DFT results

Crystal & Symmetry & Case & Method & Remark & Result \\
\hline
VWNi8 & Pmmn, orthorhombic & 2 + 2 superlattice & r2SCAN-L & doubtful: it includes the strain energy of another functional's geometry & formation energy -0.04 eV/atom \\
Pb2CdSe3 & Immm & - & PET-OMAD-S (machine-learned potential) & - & volume 26.3 Å³/atom \\
HfNbSeSTe2 & P3m1, trigonal & 1 + 1 superlattice & hybrid DFT (HSE06) & - & density of states within about 0.4 eV of the Fermi level 0.407 states/eV per atom \\
Rh10SnPb & Cmmm & 2 + 2 superlattice & DFT (r2SCAN) & - & density 12.56 g/cm³; mean distance to the nearest neighbour 2.691 Å; lattice constant a 3.895 Å; lattice constant b 11.75 Å; lattice constant c 15.65 Å; mean distance from Sn to its 12 nearest neighbours 2.777 Å \\
Ni2SnTe2 & - & nanosheet & TM & - & theoretical band gap 0.00 eV \\
InGaBiAs & P-4m2, tetragonal & 2 + 2 superlattice & MN12-SX & - & theoretical band gap 0.00 eV \\
ZrPdGa & P63/mmc & - & LAK & - & density of states within about 0.4 eV of the Fermi level 0.597 states/eV per atom \\
Ti2AgAu & Pmm2 & 1 + 1 superlattice & DFT (LDA) & doubtful: the result may owe much to the strain of another method's geometry & net magnetic moment 0.28 μB/atom \\